Calculated properties

Task: estimate the HSE06-D3(BJ) result for the band of the Si-O stretch of OH bonded to Si (mixed with the motion of the slab's own bonds; one mode per cell) at the reacting site before the step O-HfBr3* + H2S → O-HfBr2(SH)* + HBr (earlier: HfBr4 binds at O-H and loses Br as HBr) on α-cristobalite SiO2(101) with 4.9 single silanols per nm² (1.6 nm² cell).
Answer: d_avg of the bonds involved in the stretching mode 1.615 Å